Computed values

the hafnium rhodium silicide HfRhSi2 [Pmn21] was studied in r²SCAN+rVV10, where its N(E) within ~0.2 eV of EF equals 0.353 states/eV per atom.

Within AM05, Mo2Pb3Sb [Fmm2] (on the lattice of Mo2Sn3Sb) is found to have a N(E) within ~0.2 eV of EF of 0.569 states/eV per atom.